crystal & case & method & remark & adsorption energy difference from the bare surface (positive if weaker) [eV] \\
\hline
MoCl4 adsorbed on Mo(110) precovered with 5.3 Cl per nm² & 1.12 nm² cell & rev-vdW-DF2 & this method missed its lab check on clean surfaces; the layer rearranges into a higher form than its reference, and a lower one may exist; it may split as it lands; an adsorbed state may be short-lived & 1.54 \\
CO2 adsorbed on Ru(10-15) precovered with 8.9 O per nm² & 1.35 nm² cell & RPBE//rev-vdW-DF2 & the same calculation in rev-vdW-DF2 missed its lab check on clean surfaces; the search may have missed a lower arrangement of the layer; it binds differently on the clean surface & 0.36 \\